DFT results

When Mg3NiGa3Ge2 [P-62m] is calculated with DFT-r2SCAN, the DOS at E_F is 0.16 per eV per atom.

We ran DFT-r2SCAN on YCoRhGe2 [I-4m2] (remark: metallic, and in good metals electrons carry most of the heat) and found that its ratio of bulk modulus to shear modulus is 2.18, its longitudinal speed of sound is 5.12 km/s, its transverse acoustic velocity is 2.73 km/s, its Debye-averaged speed of sound is 3.05 km/s, its Debye characteristic temperature is 355 K and its κ_L,min is 0.90 W/m-K.

We ran DFT-r2SCAN on the 193Ir Mössbauer resonance in SrIrGeSi2 [I4mm] and found that its Ir isomer shift relative to Ir metal is 0.64 mm/s.

We ran r2SCAN+rVV10 on GdAuTe2 [P-421m] and found that its largest sphere-integrated spin magnetic moment is 7.02 μ_B and its energy difference E_non-AM − E_AM between the most stable non-altermagnetic and altermagnetic orders is -1.8 meV per magnetic atom.

When Tl2SiS3 [P-1] is calculated with r2SCAN+rVV10, the ratio of bulk modulus to shear modulus is 2.36, the longitudinal speed of sound is 2.47 km/s, the transverse acoustic velocity is 1.29 km/s, the Debye-averaged speed of sound is 1.44 km/s, the Debye characteristic temperature is 145 K and the κ_L,min is 0.32 W/m-K.

When NbGe2 [I4/mmm] is calculated with DFT-r2SCAN, the ħω_p (intraband, unscreened) is 5.43 eV, the lowest principal unscreened plasma frequency is 4.58 eV, the lowest plasmon frequency is 19.22 eV, the absorptance averaged over the solar spectrum in the opaque limit is 42 %, the daylight transmission at 10 nm thickness is 17 % and the spectral extent of optical hyperbolicity is 0.00 eV.

We ran DFT-r2SCAN on Mn3Ir5 [Cmmm] and found that its average Bader volume of Mn is 9.5 Å³ and its average Bader volume of Ir is 16.3 Å³.

We ran r2SCAN+U on KFeCr2O8 [C2/m] and found that its average Bader volume of K is 20.1 Å³, its average Bader volume of Fe is 7.4 Å³, its average Bader volume of Cr is 7.3 Å³ and its average Bader volume of O is 16.7 Å³.

When Sr2AgZn5 [Cmcm] is calculated with DFT-r2SCAN, the imaginary part of the interband dielectric function at 3 eV is 5.1 and the imaginary part of the interband dielectric function at 5 eV is 3.8.

We ran r2SCAN+rVV10 on K3MgCl5 [I4/mcm] and found that its Mg-site V_zz is -0.62 ×10²¹ V/m², its Mg quadrupolar asymmetry parameter η_Q is 0.00, its magnitude of C_Q(Mg) is 2.97 MHz and its highest Mg NQR frequency is 0.890 MHz.

We ran r2SCAN+rVV10 on Pt3TeS8 [R-3m] and found that its electron effective mass in the ab plane is 0.43 m₀ and its m_e* along c is 0.58 m₀.

When CuZn2 [Pnma] is calculated with DFT-r2SCAN, the ratio of absorption cross-section to particle volume for a small sphere suspended in water at wavelengths of 400 to 700 nm is 17 μm²/μm³ and the ratio of absorption cross-section to particle volume for a small sphere suspended in water at wavelengths of 700 to 1350 nm is 1.6 μm²/μm³.

When SrMg5Al2 [Immm] is calculated with DFT-r2SCAN, the reflectance at 450 nm is 73 %, the reflectance at 550 nm is 70 %, the reflectance at 633 nm is 68 % and the reflectance at 650 nm is 67 %.

We ran r2SCAN with spin–orbit coupling on Sr3AsN [P2_1/m] and found that its spin splitting of the valence band is 0.00 meV, its spin-splitting parameter α of the valence band is 0.00 eV Å, its conduction-band spin splitting Δ_c is 0.00 meV and its spin-splitting coefficient α_CB is 0.00 eV Å.

We ran r2SCAN+rVV10 on Rb6H2ICl3 [C2/m] and found that its energy above hull (E_hull) is 45 meV/atom, its cohesive energy of the solid is 2.73 eV/atom, its density ρ is 2.91 g/cm³ and its formation energy per atom including spin-orbit coupling is -1.472 eV/atom.

When Rb2MoOBr5 [I4mm] is calculated with r2SCAN+U+rVV10, the Rb-site V_zz is 2.24 ×10²¹ V/m², the Rb quadrupolar asymmetry parameter η_Q is 0.35, the magnitude of C_Q(Rb) is 7.23 MHz, the highest Rb NQR frequency is 3.69 MHz, the Mo-site V_zz is -3.64 ×10²¹ V/m² and the Mo quadrupolar asymmetry parameter η_Q is 0.00.

When Sc6As2PTe3 [C2/m] is calculated with DFT-r2SCAN, the reflectance at 450 nm is 33 %, the reflectance at 550 nm is 33 %, the reflectance at 633 nm is 33 % and the reflectance at 650 nm is 33 %.

We ran DFT-r2SCAN on Y2RhPd3Ga4 [P-4m2] and found that its formation enthalpy is -0.85 eV/atom.

We ran r2SCAN+rVV10 shifted to the HSE06 gap on Tl3PrS3 [P2_1/m] and found that its RI at 589 nm (39° from the c axis) is 3.04, its real part of the refractive index for E ∥ b at 589 nm is 3.07 and its refractive index at 589 nm in a direction 47° from the a axis is 3.21.

We ran r2SCAN+U on LaSmCr2O8 [I-4m2] and found that its formation enthalpy is -2.77 eV/atom.

When Sc2FeCo2 [Immm] is calculated with DFT-r2SCAN, the N_3d(E_F) of Sc in states/(eV·Sc atom) is 0.61, the N_3d(E_F) of Fe in states/(eV·Fe atom) is 0.45 and the N_3d(E_F) of Co in states/(eV·Co atom) is 0.50.

When glaserite-type K3YbV2O8 is calculated with DFT-r2SCAN, the J_s is 0.052 T.

When Hf3Ti3GaSb2 [P-62m] is calculated with DFT-r2SCAN, the Fermi-level DOS including spin-orbit effects is 0.27 per eV per atom.

We ran DFT-r2SCAN on YScB4 [Immm] and found that its N_4d(E_F) of Y in states/(eV·Y atom) is 0.50, its N_3d(E_F) of Sc in states/(eV·Sc atom) is 0.65 and its N_2p(E_F) of B in states/(eV·B atom) is 0.13.

When CrSiF6 [P-1] is calculated with r2SCAN+U, the effective density of states at the valence band edge at 300 K is 1.7e+21 per cm³ and the spacing between the uppermost valence band and the next one of like spin is 0.98 eV.

When Cs3Cu2MnCl8 [P2_1/m] is calculated with r2SCAN+U+rVV10, the DOS at E_F is 0.31 per eV per atom.

We ran DFT-r2SCAN on PrOBr [P4/nmm] and found that its electron DOS effective mass is 1.7 m₀, its N_C (300 K) is 5.5e+19 per cm³, its energy difference between the first and second conduction bands is 0.00 eV, its effective mass (holes) is 1.8 m₀, its hole DOS effective mass is 5.8 m₀ and its effective density of states at the valence band edge at 300 K is 3.5e+20 per cm³.

When LaRuSi3 [I4mm] is calculated with DFT-r2SCAN, the resistivity × MFP, worst axis is 20.8 ×10⁻¹⁶ Ω m².

When MnScIrO6 [P-31c] is calculated with r2SCAN+U, the plasma frequency is 1.75 eV, the square root of the mean-square Fermi velocity is 2.29 ×10⁵ m/s, the ρ_0λ product is 42.8 ×10⁻¹⁶ Ω m², the minimum plasma frequency is 1.66 eV, the maximum plasma frequency is 1.91 eV and the resistivity scaling figure of merit ρλ for the best axis is 37.0 ×10⁻¹⁶ Ω m².

When Pb2TiF8 [C2/m] is calculated with DFT-r2SCAN, the average Bader volume of Pb is 21.3 Å³, the average Bader volume of Ti is 6.5 Å³ and the average Bader volume of F is 15.6 Å³.

We ran DFT-r2SCAN on YSc3 [P6_3/mmc] and found that its K_0 is 52 GPa.

When TiNb2Rh3 [Cmmm] is calculated with DFT-r2SCAN, the imaginary part of the interband dielectric function at 0.5 eV is 69, the imaginary part of the interband dielectric function at 0.75 eV is 63, the imaginary part of the interband dielectric function at 1 eV is 60, the imaginary part of the interband dielectric function at 1.25 eV is 33, the imaginary part of the interband dielectric function at 1.5 eV is 29 and the imaginary part of the interband dielectric function at 2 eV is 29.